Simulation summary

Compound	Functional	Hf-N distance in the transition state (breaking bond) [Å]	Magnitude of the transition state's imaginary frequency (rigid slab) [cm-1]	Net Bader charge on the adsorbate in the transition state [e]	Zero-point correction to the forward barrier [eV]
loss of one N(CH$_3$)$_2$ ligand from Hf(N(CH$_3$)$_2$)2(Cp)* to give Hf(N(CH$_3$)$_2$)(Cp)* and N(CH$_3$)$_2$* on the Hf/N termination of HfN(100)	rev-vdW-DF2	3.63	167	-0.70	-0.07